First-principles data

* In-Ga-Zn oxide (amorphous, 2:1:3 metal atomic ratio), O atom (neighbours Ga at 1.89 Å (which has 5 O), Zn at 1.96 Å (4 O), Zn at 2.02 Å (4 O)), sample 1, generated by quenching, no defect introduced, smeared by 1 eV, energy axis anchored to the peak position measured for ZnO: r²SCAN with half a core hole (remark: such values missed their lab check; a learned potential made the glass) E_onset (O K-edge, σ = 0.25 Mb) 531.95 eV, O K-edge XAS centroid (528–548 eV) 538.60 eV, energy of the 1st of 2 peaks in the oxygen K-edge X-ray absorption spectrum 535.5 eV, O K-edge XAS peak position (peak 2 of 2) 543.9 eV
* cubic BN, copper dopant on a boron site, charge +1, spin 3/2, about Td symmetry, nucleus: B with 4 N at 1.55 to 1.56 Å, 5.13 Å from the atom with the most spin, mean of 12 alike: DD-PBE0 on HSE06 geometries isotropic ¹¹B hyperfine coupling constant 0.12 MHz, b(¹¹B) (A∥ = a + 2b) 0.30 MHz, CQ(¹¹B) -0.08 MHz, spin-up minus spin-down electron count in the atom's Voronoi cell 0.003 electrons